Calculated properties

compound	case	functional	length of the newly formed Cl-Ge bond in the product [Å]
otherwise adsorbate-free Ge(001)-(2×1)	reaction SiCl2* → SiCl* + Cl* (decomposition of an adsorbed fragment; the group's Cl moves to a surface Ge atom that is two bonds from its site) bridging the two atoms of one dimer (Ge and Ge), 2.56 nm² surface cell	r2SCAN+rVV10	2.21